Task: estimate the HSE06 result for a neutral oxygen monovacancy (VO) (3-fold site) in BiFeAl2O6 (#146) (40-atom supercell, elemental reference states) (remark: not the ground state; doubtful: it includes the strain energy of another functional's geometry).
Answer: formation enthalpy 3.40 eV

Task: estimate the optB88-vdW result for neutral antisite sulfur on the mercury sublattice (SHg) in Mg3HgS4 (#65) (32-atom supercell, elemental reference states) (remark: doubtful: it includes the strain energy of another functional's geometry).
Answer: formation enthalpy 1.36 eV

Task: estimate the SevenNet-0 (machine-learned potential) result for neutral antisite nickel on the uranium sublattice (NiU) in UNi2Al3 (#65) (36-atom supercell, elemental reference states).
Answer: formation enthalpy 1.19 eV

Task: estimate the r2SCAN+rVV10 result for neutral interstitial magnesium (Mg_i) in Mg4In4Sn (#139) (27-atom supercell, elemental reference states).
Answer: formation enthalpy 2.06 eV

Task: estimate the PBEsol result for neutral antisite titanium on the zirconium sublattice (TiZr) (site 1 of 2) in Zr4TiC5 (#166) (30-atom supercell, elemental reference states).
Answer: formation enthalpy 0.43 eV

Q: What does HSE06 give for neutral interstitial tantalum (Ta_i) in Ta4Nb2C3 (#157) (27-atom supercell, elemental reference states) (remark: doubtful: it includes the strain energy of another functional's geometry)?
A: The formation enthalpy is 8.63 eV.

Q: What does MACE-MPA-0 (machine-learned potential) give for neutral antisite hafnium on the vanadium sublattice (Hf_V) in HfVS4 (#164) (36-atom supercell, elemental reference states) (remark: doubtful: it includes the strain energy of another functional's geometry)?
A: The formation enthalpy is -2.64 eV.

Q: What does r²SCAN give for neutral oxygen in an interstitial position (O_i) in VPt6Pd (#123) (32-atom supercell, elemental reference states)?
A: The formation enthalpy is 2.86 eV.

Task: estimate the r2SCAN+D3(BJ) result for a neutral Cu interstitial in Cs2Cu3HfF12 (R-3m) (36-atom cell, from the pure elements) (remark: not the ground state; doubtful: it includes the strain energy of another functional's geometry).
Answer: formation enthalpy 1.72 eV

Q: What does LDA give for a neutral As-on-Ga antisite (site 4 of 4) in Ga4Al3P2As5 (Cm) (42-atom cell, from the pure elements) (remark: doubtful: it includes the strain energy of another functional's geometry)?
A: The formation enthalpy is 1.98 eV.

Task: estimate the r2SCAN+D3(BJ)-ATM result for neutral antisite tungsten on the copper sublattice (WCu) (14-fold site) in WRuCu2Al6 (#38) (30-atom supercell, elemental reference states).
Answer: formation enthalpy 0.33 eV

Q: What does SOGGA11 give for neutral hydrogen in an interstitial position (H_i) in Zr7In (#225) (32-site supercell, μ_In at the In-rich limit) (remark: doubtful: it includes the strain energy of another functional's geometry)?
A: The formation enthalpy is -0.62 eV.

Q: What does r²SCAN give for a neutral Ti vacancy (site 2 of 3) in Ti5In2 (C2/m) (28-atom cell, Ti-rich)?
A: The formation enthalpy is 2.10 eV.

Q: What does MACE-MPA-0 (machine-learned potential) give for a neutral nitrogen monovacancy (VN) (next to 6 Zr) in YZr3N4 (#221) (32-atom supercell, elemental reference states)?
A: The formation enthalpy is 3.40 eV.

Task: estimate the LDA result for a neutral cobalt monovacancy (VCo) (site 2 of 3) in Co3Ni4Al7 (#6) (28-atom supercell, elemental reference states) (remark: doubtful: it includes the strain energy of another functional's geometry).
Answer: formation enthalpy 1.18 eV

Q: What does MACE-MPA-0 (machine-learned potential) give for neutral antisite manganese on the nickel sublattice (Mn_Ni) (site 1 of 5) in VMnNi14 (#123) (32-atom supercell, elemental reference states)?
A: The formation enthalpy is -0.55 eV.

Q: What does HSE06 give for a neutral silicon monovacancy (VSi) in TiFeSi (#62) (24-atom supercell, elemental reference states) (remark: doubtful: it includes the strain energy of another functional's geometry)?
A: The formation enthalpy is 5.62 eV.

Q: What does HSE06 give for a neutral molybdenum monovacancy (VMo) (site 4 of 4) in TiMo7 (#123) (32-site supercell, μ_Ti at the Ti-rich limit) (remark: doubtful: it includes the strain energy of another functional's geometry)?
A: The formation enthalpy is 3.98 eV.

Q: What does r2SCAN+SOC give for a neutral zinc monovacancy (VZn) (site 3 of 3) in Sr2AuZn4Sn3 (#115) (30-atom supercell, elemental reference states) (remark: doubtful: it includes the strain energy of another functional's geometry)?
A: The formation enthalpy is 0.57 eV.

Task: estimate the HSE06 result for a neutral yttrium monovacancy (VY) in YNi4In (#216) (24-atom supercell, elemental reference states) (remark: doubtful: it includes the strain energy of another functional's geometry).
Answer: formation enthalpy 2.99 eV

Q: What does r²SCAN give for neutral interstitial iodine (I_i) in HgTl2SnI4 (#12) (24-atom supercell, elemental reference states)?
A: The formation enthalpy is 0.14 eV.

Q: What does r²SCAN give for a neutral indium monovacancy (VIn) in Ba2In2O5 (#15) (36-atom supercell, elemental reference states)?
A: The formation enthalpy is 7.13 eV.

Task: estimate the PBEsol result for a neutral S vacancy in Zn4SSe3 (Cm) (32-atom cell, from the pure elements).
Answer: formation enthalpy 3.67 eV

Task: estimate the HSE06 result for neutral antisite platinum on the rhodium sublattice (PtRh) in RhPtGe (#216) (24-atom supercell, elemental reference states) (remark: doubtful: it includes the strain energy of another functional's geometry).
Answer: formation enthalpy 0.08 eV

Task: estimate the PBEsol result for a neutral Pd-on-Zn antisite in NbPd5Zn (P4/mmm) (28-atom cell, from the pure elements).
Answer: formation enthalpy 2.25 eV

Q: What does HSE06+D3(BJ) give for neutral lithium in an interstitial position (Li_i) in Ge3As2P (#12) (36-atom supercell, elemental reference states) (remark: doubtful: it includes the strain energy of another functional's geometry)?
A: The formation enthalpy is -0.41 eV.

Q: What does r²SCAN give for neutral antisite nickel on the phosphorus sublattice (NiP) in ZrNi4P2 (#136) (28-atom supercell, elemental reference states)?
A: The formation enthalpy is 2.98 eV.

Q: What does r²SCAN give for a neutral zirconium monovacancy (VZr) (site 1 of 4) in Zr7CrN8 (#166) (48-atom supercell, elemental reference states)?
A: The formation enthalpy is 2.81 eV.

Task: estimate the optPBE-vdW result for neutral antisite platinum on the rhodium sublattice (PtRh) in RhPtGa4 (#123) (48-atom supercell, elemental reference states) (remark: doubtful: it includes the strain energy of another functional's geometry).
Answer: formation enthalpy -0.31 eV

Q: What does MACE-MPA-0 (machine-learned potential) give for a neutral Ti vacancy (3-fold site) in Ti2MoC2Si (P-6m2) (48-atom cell, from the pure elements)?
A: The formation enthalpy is 4.86 eV.

Q: What does LDA give for a neutral zinc monovacancy (VZn) (site 1 of 4) in CdZn4SeTe4 (#8) (30-atom supercell, elemental reference states) (remark: doubtful: it includes the strain energy of another functional's geometry)?
A: The formation enthalpy is 2.50 eV.

Task: estimate the MS1 result for a neutral molybdenum monovacancy (VMo) (site 1 of 2) in TiMo2Se6 (#156) (36-atom supercell, elemental reference states) (remark: doubtful: it includes the strain energy of another functional's geometry).
Answer: formation enthalpy 5.38 eV